First-principles data

Y2Pt3Si (R-3m), on the lattice of Y2Rh3Si by HSE => DOS within ~0.2 eV of EF 0.333 states/eV per atom
Ca2RhNiZn (Imm2), at 3 GPa by LDA => DOS within ~0.2 eV of EF 0.437 states/eV per atom